Ba2O6PbZr in P4/mmm by PBEsol (remark: without LO-TO splitting) → top zone-centre optical mode 692 cm-1
ordered MoS1.5Se0.5, freestanding sheet by PBEsol → computed E_gap 1.7 eV
ordered MgI1.25Br0.75, freestanding sheet, +4.5% in-plane biaxial strain by PET-OMAD-S (machine-learned potential) → strain energy 20.27 meV atom⁻¹, average in-plane stress σ2D (+ tensile, − compressive) 1.407 N/m
Y2AlCoO6 in P-6m2 by r2SCAN (remark: not the ground state; doubtful: it includes the strain energy of another functional's geometry) → E_form -3.0 eV/atom